According to HSE06 with spin–orbit coupling, electrons in Na2SnTeO6 (P21/c) has a highest power factor over relaxation time (300 K) of 2.7 ×10¹⁰ W/(m K² s), a highest power factor over relaxation time (600 K) of 7.7 ×10¹⁰ W/(m K² s) and a highest power factor over relaxation time (900 K) of 14 ×10¹⁰ W/(m K² s).
At the r²SCAN+rVV10 level, Ba<sub>2</sub>OBr<sub>2</sub> (Ibam) shows a rms displacement along one axis at 298 K (Ba) of 0.132 Å, a rms displacement along one axis at 298 K (O) of 0.128 Å and a rms displacement along one axis at 298 K (Br) of 0.153 Å.
According to r²SCAN+rVV10, LaYS3 (Pnma) has an isochoric specific heat at 298 K of 0.357 J/(g K).
According to r²SCAN with spin–orbit coupling, electrons in Ca<sub>2</sub>NbO<sub>3</sub>N (Cmc2<sub>1</sub>) has a highest power factor over relaxation time (300 K) of 11 ×10¹⁰ W/(m K² s), a highest power factor over relaxation time (600 K) of 25 ×10¹⁰ W/(m K² s) and a highest power factor over relaxation time (900 K) of 33 ×10¹⁰ W/(m K² s).
According to r2SCAN, AgInW2O8 (P2/c) (at 300 K) has a lattice thermal conductivity (a) of 1.4 W/(m K), a lattice thermal conductivity (b) of 1.9 W/(m K) and a lattice thermal conductivity (c) of 3.4 W/(m K).
At the r²SCAN+rVV10 level, RbCu<sub>3</sub>Se<sub>2</sub> (P-3m1) shows an isochoric specific heat at 298 K of 0.329 J/(g K).
According to r2SCAN, La<sub>4</sub>O<sub>4</sub>Se<sub>2</sub>S (Amm2) has an isochoric specific heat at 298 K of 0.302 J/(g K).
At the r²SCAN+rVV10 level, InSbSe<sub>4</sub> (P2/m) (remark: without LO-TO splitting) shows a highest zone-center phonon of 245 cm⁻¹.
At the HSE06 with spin–orbit coupling level, electrons in Sr2OTe (P4/nmm) shows a Seebeck coefficient at 600 K (doping 1e+18 per cm³) of -472 μV/K, a Seebeck coefficient at 600 K (doping 1e+19 per cm³) of -278 μV/K and a Seebeck coefficient at 600 K (doping 1e+20 per cm³) of -110 μV/K.
At the r²SCAN+rVV10 level, manganese silicon telluride (P-31c) (calculated at 600 K) shows a median free path (heat carriers) of 12 nm, a median speed (heat carriers) of 1.9 km/s and a median lifetime (heat carriers) of 5.3 ps.
According to r2SCAN, CaY<sub>2</sub>O<sub>4</sub> (Cmcm) has an isochoric specific heat at 298 K of 0.511 J/(g K).
At the r2SCAN level, Na4Ga3Ge3O12I (P-43n) (at 600 K) shows a median free path (heat carriers) of 23 nm, a median speed (heat carriers) of 2.0 km/s and a median lifetime (heat carriers) of 7.3 ps.